First-principles data

PET-OMAD-S (machine-learned potential) predicts that ordered CsCaAs$_{0.5}$Sb$_{0.5}$ (space group P4mm) (remark: without LO-TO splitting) has a top optical phonon of 205 cm⁻¹. rVV10 predicts that Sn$_{2}$TeSe$_{6}$ (space group C2/m) has a volume of 27.8 Å³ per atom. GGA-PBEsol gives Ba3Lu4O9 (space group R3) (+1.5% shear strain between [1-100] and [0001]) (remark: without LO-TO splitting) a top optical phonon of 671 cm⁻¹. GGA-PBEsol predicts that NdSeF (space group Cmme) (lattice fixed to that of NdTeF) has a mean distance to the nearest neighbour of 2.768 Å and a mean distance from the Se site to its 13 nearest neighbours of 3.380 Å.